EAM (force field) gives WPt₅ (P6̄2m) (uniaxially strained by +1% along [11̄00]) an elastic strain energy of 0.703 meV/atom and a σ (uniaxial, tension positive) of 1.396 GPa. r2SCAN+D3(BJ) predicts that S (P3221) (+2.4% shear strain between [1-100] and [11-20]) has an elastic strain energy of 0.275 meV/atom and a σ_shear of 0.158 GPa. TM predicts that BaTiAs₂ (P6₃/mmc) (biaxial ε∥ = +2.4%, (0001) plane) (remark: doubtful) has an elastic strain energy of 7.064 meV/atom. GGA-PBEsol gives Sr₄Sb₂O (I4mm) (biaxial ε∥ = +1.2%, (001) plane) an elastic strain energy of 2.280 meV/atom and an average of the two in-plane principal stresses (tension taken as positive) of 1.010 GPa. DFT-LDA gives boron nitride (BN) (P6̄m2) (uniaxially strained by +1.5% along [0001]) an elastic strain energy of 0.044 meV/atom and a σ (uniaxial, tension positive) of 0.417 GPa. PET-OMat-S (machine-learned potential) predicts that In2AlBN4 (I-4) (-1% uniaxial strain along [110]) has an elastic strain energy of 0.869 meV/atom and a σ (uniaxial, tension positive) of -2.533 GPa. PET-OMAD-S (machine-learned potential) predicts that ordered In₀.₃₇₅Ga₀.₆₂₅P₀.₂₅As₀.₇₅ (R3m) (+3.6% [11̄00]/[0001] shear strain) has an elastic strain energy of 2.632 meV/atom and a σ_shear of 0.953 GPa. r2SCAN meta-GGA predicts that Cs₂SeCl₄Br₂ (I4/mmm) (biaxial ε∥ = +3%, (001) plane) has an elastic strain energy of 3.128 meV/atom and an average of the two in-plane principal stresses (tension taken as positive) of 0.479 GPa. r2SCAN meta-GGA predicts that ordered Sc₀.₅Ga₀.₂₅Al₀.₂₅N (I4̄) (+2.4% biaxial strain parallel to (001), zero out-of-plane strain) has an elastic strain energy of 15.57 meV/atom and an average of the two in-plane principal stresses (tension taken as positive) of 8.112 GPa. r2SCAN+D3(BJ) predicts that Se₂S (C2) (biaxial ε∥ = +0.5%, (010) plane) (remark: doubtful: it relaxed to a cell whose proportions differ from the given one's by over 8%) has an elastic strain energy of 0.248 meV/atom and an average of the two in-plane principal stresses (tension taken as positive) of 0.297 GPa. PBEsol0 gives cubic titanium(IV) sulfide (Fd3̄m) (-2.25% biaxial strain parallel to (110), zero out-of-plane strain) an elastic strain energy of 9.542 meV/atom and an average of the two in-plane principal stresses (tension taken as positive) of -3.709 GPa. GFN1-xTB (tight binding) gives moissanite-6H (carborundum) (+1% biaxial strain parallel to (101̄0), zero out-of-plane strain) an elastic strain energy of 3.505 meV/atom and an average of the two in-plane principal stresses (tension taken as positive) of 4.874 GPa. rev-vdW-DF2 predicts that WSTe (R3m) (biaxial ε∥ = -1%, (0001) plane) has an elastic strain energy of 2.965 meV/atom and an average of the two in-plane principal stresses (tension taken as positive) of -2.171 GPa. GGA-PBEsol gives ordered Mg₀.₅Zn₀.₅Te (P4̄m2) (uniaxially strained by +1.2% along [001]) an elastic strain energy of 0.422 meV/atom and a σ (uniaxial, tension positive) of 0.391 GPa. PET-MAD-S 1.6+D3(BJ) (machine-learned potential) gives Ta₃Nb₃As₃Sb₂P (C2) (biaxial ε∥ = -0.75%, (001) plane) an elastic strain energy of 2.474 meV/atom and an average of the two in-plane principal stresses (tension taken as positive) of -2.941 GPa. r2SCAN+D3(BJ) gives 3R-MoSSe (R3m) (biaxial ε∥ = +1.5%, (0001) plane) an elastic strain energy of 6.344 meV/atom and an average of the two in-plane principal stresses (tension taken as positive) of 3.636 GPa. PET-OMat-S (machine-learned potential) gives half-Heusler TiPtGe (F-43m) (+2% uniaxial strain along [001]) an elastic strain energy of 2.177 meV/atom and a σ (uniaxial, tension positive) of 1.992 GPa. GGA-PBEsol gives L-Mg₂NF (biaxial ε∥ = -1%, (110) plane) an elastic strain energy of 1.951 meV/atom and an average of the two in-plane principal stresses (tension taken as positive) of -2.554 GPa. Hartree-Fock+SOC gives tantalum monophosphide (TaP) (I4₁md) (biaxial ε∥ = +0.8%, (001) plane) an elastic strain energy of 3.009 meV/atom and an average of the two in-plane principal stresses (tension taken as positive) of 3.630 GPa. DFT-LDA predicts that AlSiP (P3m1) (uniaxially strained by -4.5% along [0001]) has an elastic strain energy of 21.04 meV/atom and a σ (uniaxial, tension positive) of -7.401 GPa. MACE-MPA-0 (machine-learned potential) predicts that MgFeNi₂C (P4/mmm) (uniaxial [100] strain of -1.5%, laterally clamped) has an elastic strain energy of 2.270 meV/atom and a σ (uniaxial, tension positive) of -4.470 GPa. r2SCAN+D3(BJ)-ATM gives ordered CaSe₀.₈Te₀.₂ (I4/m) (biaxial ε∥ = -1%, (001) plane) an elastic strain energy of 2.254 meV/atom and an average of the two in-plane principal stresses (tension taken as positive) of -1.376 GPa. SevenNet-l3i5 (machine-learned potential) gives ordered Cd₀.₄Hg₀.₆Te (R3m) (biaxial ε∥ = -1%, (0001) plane) an elastic strain energy of 1.443 meV/atom and an average of the two in-plane principal stresses (tension taken as positive) of -0.636 GPa. r2SCAN meta-GGA gives ordered In₀.₂Al₀.₈Sb (I4̄m2) (biaxial ε∥ = -1.6%, (001) plane) an elastic strain energy of 4.173 meV/atom and an average of the two in-plane principal stresses (tension taken as positive) of -1.394 GPa.